First-principles data

formula, system, functional, remark, "Hirshfeld atomic spin moment, Sr [μB]", net spin moment [μB]
"one Sr atom on free-standing monolayer 1T-TiS2 with two S vacancies, one in each face and as close as they can be", at the transition state for passing through, r2SCAN+rVV10, the spin state depends on the k-mesh, 0.02, 4